According to HISS, interstitial N next to interstitial O in diamond cubic Si [Fd-3m] (net spin 0 μB at charge +1 and 1 μB at charge 0) (remark: one charge is never the lowest (negative U); one vibration describes it poorly; other motions may carry the capture; from an extrapolated curve; such barriers missed their lab check, and real ones can be far lower) has an activation barrier for capture of a hole at charge 0, Marcus model of 0.17 eV.
According to HSE, an O atom (bonded to 1 Ga at 1.91 Å, 1 Sn at 2.03 Å and 1 In at 2.14 Å; bonded to the added Sn; 1.5 Å into the amorphous InGaZnO4 from the interface) at Sn on Ga's site with added F (charge 0; 2.8 Å into the amorphous InGaZnO4 from the interface) in a stack of a-Al2O3 on a-InGaZnO4 (remark: one small model of the interface; includes a wider rearrangement of the stack) has a ground-state IAO charge of O of -0.84 e.
According to PBEsol on HSE06 geometries, the (F(O) + La(Hf)) complex in ferroelectric orthorhombic HfO2 (charge +1, spin 1/2, on the O site with 3 Hf at a mean 2.10 Å, about C1 symmetry, nucleus: Hf with 7 O at 2.01 to 2.33 Å, 2.09 Å from the atom with the most spin) (remark: a lower, rearranged state exists; the electron may be partly the host's own) has a ∫(ρ↑ − ρ↓) dV over the atom's Voronoi cell of -0.006 electrons.
According to RPBE ΔSCF on r2SCAN+rVV10 geometries, a C atom (bonded to 2 H, C and Si) of intact adsorbed Si(nPr)(OMe)3 on Ru(0001), with a quarter layer of O in hcp hollows (2×2) (coverage 0.57 per nm²) (remark: its lab check passed, but had no case like this) has a C 1s binding energy (referenced to the Fermi level, calibrated to one measured line) of 284.53 eV.
According to PBEsol ΔSCF on r2SCAN+rVV10 geometries, an O atom (bonded to H and C, and to Al of the surface; donating an H bond to F) of intact adsorbed acetic acid on AlN(0001) with 75% F coverage relative to the top-layer Al sites (surface coverage 1.00 nm⁻²) (remark: its lab check passed, but had no case like this; the slab has an unscreened polarization field; the slab's own field lowers the top's lines by roughly 0.55 eV against the substrate's; a bond of the surface opens) has an E_B(O 1s) (adsorbate-free surface E_vac = 0, calibrated to one experimental line) of 541.20 eV.
At the r2SCAN+rVV10 level, the etch step *ZnF + HF(g) → *ZnF-F + H (on 1 O), where F is shared with Zn and Zn (HF splitting its H-F bond) on wurtzite-structure ZnO(10-10) fluorinated with 11.9 F/nm² (site Zn initially bonded to O (1.88 Å), O (1.93 Å), O (1.99 Å) and F (2.05 Å), 1.34 nm² cell) (remark: the saddle covers only a later part of the step; the surface is metastable, as it has a lower form) shows a zero-point correction to the activation barrier (from the start of the path) of 0.03 eV and a ZPE(TS) − ZPE(separated reactants) of 0.10 eV.
According to rev-vdW-DF2, the reaction CNH2* → NH2* + C* on Pt(111) (remark: this method missed its lab check) has an activation energy from the adsorbed reactant of 2.07 eV.
At the r2SCAN+rVV10 level, polar orthorhombic (Pca21) Hf0.5Zr0.5O2 with Zn on 3.12% of the cation sites and W on 3.12% of the cation sites (stress-free, one quasi-random Hf15Zr15ZnWO64 cell, single domain, axis 1 the long one and 3 along the polarization as counted from fluorite) (remark: not checked against measurements) shows a C11 of 358 GPa, a C22 of 388 GPa, a C33 of 377 GPa, a C23 of 126 GPa, a C13 of 103 GPa and a C12 of 138 GPa.